DFT results

compound  symmetry  case  method  result
monoclinic O8 Sn1 Ti3  #10  interstitial Li atom (Li<sub>i</sub>)  r²SCAN  volume that one added Li atom takes up 7.5 Å³; change of the cell's net moment with one Li atom added 0.00 μB
sulvanite Cu<sub>3</sub>VS<sub>4</sub>  -  -  r²SCAN  energy of the cheapest swap of two unlike atoms 2.85 eV
monoclinic Nd5 Sn1 Te5  #12  -  r²SCAN+rVV10  volume 34.5 Å³ per atom
HfTi2AlN  Cmcm  (001) surface  r²SCAN  surface energy 2.13 J/m²
monoclinic Al3 Co1  #12  -  r²SCAN  volume 14.2 Å³ per atom
orthorhombic H1 La1 Sn1  #63  -  r²SCAN  shear modulus 40 GPa; Young's modulus 100 GPa
tetragonal Ag2 Ge1 Te4 Zn1  #82  -  r²SCAN+rVV10  density 5.99 g/cm³; energy above competing phases -1 meV/atom; cohesive energy 2.94 eV/atom
monoclinic Ca1 Fe1 La1 O6 V1  #7  -  r²SCAN  shear modulus 80 GPa; Young's modulus 209 GPa